DFT results

r2SCAN+rVV10 predicts that the reaction O-Si(NCO)3* + H2O → O-Si(NCO)2(OH)* + HNCO (co-reactant's ligand exchange; following O-H* + Si(NCO)4 → O-Si(NCO)3* + HNCO; the grafted Si is bonded to one O of the surface) on (101) face of α-cristobalite (SiO₂) bearing 4.9 single silanols (≡Si–OH) per square nanometre (1.63 nm² cell) has a lower bound on the imaginary frequency of the transition state of 443 cm^-1. r2SCAN+rVV10 gives the reaction O-AlMeCl* + H2O → O-AlCl(OH)* + CH4 (co-reactant's ligand exchange; following O-H* + AlMe2Cl → O-AlMeCl* + CH4; the grafted Al is bonded to one O and one OH of the surface) on hexagonal La₂O₃(0001) hydroxylated to 10.0 OH/nm² (1.20 nm² cell) (remark: the saddle covers only a later part of the step) a lower bound on the imaginary frequency of the transition state of 853 cm^-1. r2SCAN+rVV10 predicts that the reaction Si-H* + P(NMe2)3 → Si-P(NMe2)2* + HNMe2 (ligand exchange on a hydrogen-ended surface) on Si(100)-(2×1):H (one H per dimer atom) (1.18 nm² cell) (remark: so low a frequency is only rough) has a lower bound on the imaginary frequency of the transition state of 35 cm^-1. r2SCAN+rVV10 predicts that the reaction F* + H* → HF(g) (recombinative desorption) at facing atoms of two dimer rows (Si-F and Ge-H) on otherwise saturated H/Si(001)-(2×1) surface (2.36 nm² cell) (remark: so low a frequency is only rough) has a lower bound on the imaginary frequency of the transition state of 162 cm^-1. r2SCAN+rVV10 predicts that the etch step (*Ge)GeF3 → *GeF + GeF2(g) (GeF2 leaving) on H/Ge(111) at a coverage of one H on every top-layer Ge atom (1.25 nm² cell) (remark: so low a frequency is only rough) has a lower bound on the imaginary frequency of the transition state of 141 cm^-1.